{"compound": "AgCdF3", "space_group": "R3c", "method": "an NMR calculation (GIPAW in r2SCAN-L)", "¹¹³Cd chemical shielding span (σ_33 − σ_11) [ppm]": 42}